Calculated properties

| compound | symmetry | case | functional | ¹⁷O A$_{iso}$ [MHz] | axial component of the ¹⁷O hyperfine tensor, (A∥ − A$_{iso}$)/2 [MHz] | e²qQ/h for ¹⁷O [MHz] | site spin magnetisation (Voronoi-cell integration) [electrons] |
|---|---|---|---|---|---|---|---|
| α-quartz germanium oxide | P3$_{1}$21 | germanium–oxygen divacancy, charge +1, spin 1/2, about C1 symmetry, nucleus: O with 2 Ge at 1.74 to 1.75 Å, 2.87 Å from the atom with the most spin | PBEsol on HSE06 geometries | -10.7 | -3.63 | -7.31 | 0.022 |